First-principles data

HSE06, with the vacuum from r2SCAN gives trigonal HgAs2O6(10-12) in P-31m (against: water) an ionization energy I from DFT-HSE06 of 8.47 eV and an EA (HSE06) of 5.76 eV.
r2SCAN meta-GGA predicts that cubic Mg7Rh in Im-3m has a theoretical density of 2.92 g/cm3, a cohesive energy of the solid of 2.25 eV/atom and a DOS(E_F) of 0.31 per eV per atom.
r2SCAN+U predicts that orthorhombic FeSbOF6 in Imma has a maximum local magnetic moment of 3.69 μB, a μ_0M_s of 0.00 T and a FM stabilisation energy against the most favourable competing order of -215 meV per magnetic atom.
r2SCAN+rVV10 predicts that monoclinic UNbO4(OH)2 in Cm has an average volume per atom of 13 Å³/atom.
GGA-PBE gives orthorhombic Ru3O5F in Pmn21 a net magnetization of 0.0 μB per atom.
GGA-PBE gives rhombohedral Ni12GeSi6 in R-3m a theoretical density of 6.58 g/cm3, a formation energy with respect to competing phases of 197 meV per atom, a cohesive energy of the solid of 4.96 eV/atom and a DOS(E_F) of 0.31 per eV per atom.
r2SCAN+rVV10 gives YH2Br in P21/m an average volume per atom of 16 Å³/atom.
an optimally tuned hybrid (PBE-based) predicts that tetragonal Rb2WNF5 in I4mm has a tuned fraction of short-range exact exchange of 32.6 % and a spread of the WF selected for tuning of 3.74 Å².